We ran DFT (PBEsol) on Mn3ZnF8 (P-42m) (-1.2% uniaxial strain along [001]) and found that its mean atomic volume is 11.5 Å3/atom.